Crystal & Symmetry & Case & Theory & Remark & Static relative permittivity \\
\hline
BaSrTe2 & R-3m, #166 & under uniaxial strain of +3% in the [11-20] direction & PBEsol & - & 12.4 \\
InCdGaF6 & P312, #149 & (0001) biaxial strain, ε = +3.6% & r2SCAN & - & 12.6 \\
CsRbPdCl4 & Pmmm, #47 & - & N12 & - & 5.4 \\
Ca4PCl5 & C2/m, #12 & under uniaxial strain of +2% in the [100] direction & r2SCAN & - & 7.2 \\
Mg2C & Fm-3m, #225 & (110) biaxial strain, ε = +0.75% & LDA & - & 16.5 \\
KScPo2 & P63/mmc, #194 & - & PBEsol & doubtful & 20.0 \\
Mg2Zn3S5 & R3m, #160 & - & r2SCAN & - & 7.7 \\
LiTlS & P3m1 & +2.25% shear strain between [0001] and [1-100] & r2SCAN & - & 12.8 \\
LaPbO2Br & I4mm, #107 & +2% (001) biaxial strain, out-of-plane dimension fixed & PBEsol & - & 22.5 \\
MgAgCl3 & R-3, #148 & - & r²SCAN+D3(BJ)-ATM & - & 7.8 \\
BeZn3SeTe3 & Cm & - & r2SCAN & - & 9.7 \\
CdHOBr & P63mc, #186 & (0001) biaxial strain, ε = +3% & PBEsol & - & 10.7 \\
Al3GaP2Sb2 & C2, #5 & - & PBEsol & doubtful & 13.3 \\
YSi2TaO8 & I-4m2, #119 & - & r²SCAN+D3(BJ) & - & 12.1 \\
InGa3Al2P6 & Pmm2 & - & PBEsol & doubtful & 12.3 \\
SrZnCdF6 & P312, #149 & (0001) biaxial strain, ε = +1% & r2SCAN & - & 8.3 \\